First-principles data

DFT-r2SCAN run on TiVCu4Zn2 in #123 finished: net magnetic moment = 0.00 μB/atom
DFT-r2SCAN run on NpC in #166 finished: net magnetic moment = 1.51 μB/atom; vs expt.: NpC (NaCl type, Fm-3m): saturation moment per atom = 1.1 μB (extrapolated to 0 K)
r2SCAN+U run on K3Mn2Br2F5 in #139 finished: net magnetic moment = 0.00 μB/atom
r2SCAN+U run on Sr2YCu2AlO7 in Ima2 finished: net magnetic moment = 0.00 μB/atom
DFT-r2SCAN run on Rh5Pt6Cu in #71 finished: net magnetic moment = 0.40 μB/atom
r2SCAN+U run on Bi3Mn2O7 in #4 finished: net magnetic moment = 0.00 μB/atom
DFT-r2SCAN run on Ce2Pt4Si2P in #8 finished: net magnetic moment = 0.00 μB/atom
DFT-r2SCAN run on Ti3Cu5 in #69 finished: net magnetic moment = 0.27 μB/atom